DFT results

| compound | case | functional | remark | quadrupole coupling C_Q of ¹⁷O [MHz] | field-gradient asymmetry η |
|---|---|---|---|---|---|
| melt-quenched amorphous InGaZnO4 (quench rate 270 K/ps) | O atom (bonded to 2 In, 1 Ga and 1 Zn; 2.46 Å from the defect) at an O vacancy (charge +2; the missing O was bonded to 2 In and 2 Zn; nearest metals In at 2.4 Å, Zn at 2.4 Å, In at 2.4 Å, Zn at 2.5 Å and Zn at 3.2 Å) | r2SCAN meta-GGA | such values missed their lab check; a learned potential made the glass; the sign means little, as η is near 1 | -1.32 | 0.93 |